Calculated properties

trigonal BaBiTaO₆ (#163) | r²SCAN | formation enthalpy -2.34 eV/atom
monoclinic C₁₆H₁₈ClNO₃ (#4) | r2SCAN+rVV10 | formation enthalpy -0.24 eV/atom
monoclinic Co₃Ti(PO₄)₄ (#6) | r2SCAN+U | formation enthalpy -2.21 eV/atom
monoclinic Na₄NiRhO₆ (#5) | r2SCAN+U | formation enthalpy -1.41 eV/atom
tetragonal ScZr₂P₂ (#127) | r²SCAN | formation enthalpy -1.35 eV/atom
trigonal HfNbCAs (#164) | r²SCAN | formation enthalpy -0.96 eV/atom
C14H14B2N2O12Pt (P-1) | r2SCAN+rVV10 | formation enthalpy -0.68 eV/atom
hexagonal Mg₃IrGa₃Ge₂ (#189) | r²SCAN | formation enthalpy -0.33 eV/atom
triclinic C₈H₁₄N₂O₂ (#2) | r2SCAN+rVV10 | formation enthalpy -0.21 eV/atom
monoclinic Rb₃Pa₂PuTe₆ (#12) | r2SCAN+rVV10 | formation enthalpy -1.26 eV/atom
orthorhombic La₂PdSi (#38) | r²SCAN | formation enthalpy -0.81 eV/atom
C22H24N4O10 (P-1) | r2SCAN+rVV10 | formation enthalpy -0.38 eV/atom